Simulation summary

Within r2SCAN, BaPdRhSn2 (P4/nmm) is found to have a ρ × λ (worst axis) of 39.9 ×10⁻¹⁶ Ω m².
Within r2SCAN+rVV10, CaCuSbTe3 (P21/m) is found to have a bulk modulus of 40 GPa.
Within r2SCAN, Ag2Al2Zn7 (C2/m) is found to have a V_zz(Ag) of 3.55 ×10²¹ V/m², an electric field gradient asymmetry η at the silver nucleus of 0.07, a V_zz(Al) of 1.43 ×10²¹ V/m², an electric field gradient asymmetry η at the aluminum nucleus of 0.02, an absolute value of the nuclear quadrupole coupling constant of aluminum of 5.06 MHz and a highest NQR transition frequency for Al of 1.52 MHz.
BCaO5Ru (C2/c) was studied in r2SCAN shifted to the HSE06 gap, where its static index of refraction (electronic only) equals 2.70, its high-frequency dielectric constant ε_∞ equals 7.29, its refractive index n (λ = 589 nm) equals 3.46, its Δn (long-wavelength limit) equals 0.376, its birefringence Δn at 589 nm equals 0.882 and its direct-transition absorption onset at α = 1 × 10⁴ cm⁻¹ equals 2.20 eV.
Ca4In2O (I41/amd) was studied in r2SCAN, where its reflectance trough wavelength equals 480 nm and its dip reflectance equals 45 %.
Within r2SCAN+U, F6K3Ni (I4/m) is found to have a V_zz(Ni) of -13.5 ×10²¹ V/m², an electric field gradient asymmetry η at the nickel nucleus of 0.01, an absolute value of the nuclear quadrupole coupling constant of nickel of 52.7 MHz and a highest NQR transition frequency for Ni of 26.4 MHz.
Within r2SCAN, PtYZn3 (Cmcm) is found to have a mean atomic volume of 17.9 Å^3/atom.
C3H14F5N (P-1) was studied in r2SCAN+rVV10, where its mean atomic volume equals 8.2 Å^3/atom.
SrMg2PtAu (I4mm) was studied in r2SCAN, where its formation enthalpy equals -0.76 eV per atom.
Within r2SCAN+U, NiPd2O2(SeO4) (C2/c) is found to have a 44 component of the elastic stiffness tensor in Voigt notation of 61.4 GPa, a 55 component of the elastic stiffness tensor in Voigt notation of 75.7 GPa, a 66 component of the elastic stiffness tensor in Voigt notation of 61.6 GPa, a 15 component of the elastic stiffness tensor in Voigt notation of 63.3 GPa, a 25 component of the elastic stiffness tensor in Voigt notation of -25.3 GPa and a 35 component of the elastic stiffness tensor in Voigt notation of -9.2 GPa.
AlPdPtY (P-6m2) was studied in r2SCAN, where its shortest Pt–Al distance equals 2.58 Å, its shortest Pd–Al distance equals 2.63 Å, its shortest Y–Pd distance equals 2.94 Å and its shortest Y–Pt distance equals 2.98 Å.
Si2Sr3Zn (P21/c) was studied in HSE06, where its calculated smallest direct gap equals 1.03 eV and its calculated SOC-corrected band gap equals 1.03 eV.
Ba2ScSn4Zn3 (P-4m2) was studied in r2SCAN (remark: metallic, and in good metals electrons carry most of the heat), where its B/G equals 1.73, its P-wave velocity V_P equals 3.77 km/s, its transverse speed of sound equals 2.16 km/s, its mean sound velocity v_m equals 2.40 km/s, its Debye temp. equals 238 K and its κ_L,min equals 0.50 W/(m·K).
Within r2SCAN+rVV10, SrRhBi2 (Immm) is found to have a lightness in the CIE L*a*b* color space of 74, a CIELAB red-green coordinate a* of -3, a CIELAB b* (+ yellow, − blue) of 8 and a metric chroma C*_ab of 8.
Within r2SCAN+rVV10, Br7TeZr3 (P3m1) is found to have a CBM effective mass of 6.80 m₀.
Within r2SCAN+rVV10, C14H14CdN2O5 (P-1) is found to have a B/G of 2.50, a P-wave velocity V_P of 3.88 km/s, a transverse speed of sound of 1.98 km/s, a mean sound velocity v_m of 2.22 km/s, a Debye temp. of 313 K and a κ_L,min of 0.98 W/(m·K).